DFT results

formula & case & theory & remark & result \\
\hline
amorphous indium-zinc oxide (2:1 In:Zn) & O atom (bonded to 3 In; 3.95 Å from the defect) at interstitial H (charge -1; as H on metal; nearest metals Zn at 1.6 Å, Zn at 1.7 Å, In at 3.0 Å, Zn at 3.3 Å and In at 3.4 Å) & LAK on r²SCAN geometries & such values missed their lab check; a learned potential made the glass; usually not the lowest form at this charge & ¹⁷O quadrupole coupling constant (C_Q) 3.60 MHz \\
free-standing (110) slab of polar orthorhombic (Pca21) ZrO2 with 12 cation layers & polar axis c, bare & one-shot HSE06 on r²SCAN+rVV10 orbitals and geometries & not checked against measurements; the k-mesh can miss a band edge & ionisation potential averaged over the two faces 6.56 eV; electron affinity E_vac − EC (avg. of both sides) 1.40 eV; calculated band gap (counting any surface states) 5.17 eV \\